First-principles data

When substitutional W on Co sites at the Σ11 (113)[1$\bar{1}$0] symmetric tilt grain boundary of fluorite-type CoSi$_{2}$ (on a Co site at a distance of 1.0 Å from the grain boundary plane, 1 solute atom per 0.94 nm² of boundary) is calculated with r2SCAN (remark: not checked against measurements; the solute relaxes over 1 Å off that site), the segregation energy from a substitutional site in bulk CoSi2 (negative if bound) is -1.55 eV.